DFT results

- NaTe in Cmcm: r2SCAN+rVV10 (remark: without LO-TO splitting) highest-frequency Γ mode without LO–TO splitting 203 cm⁻¹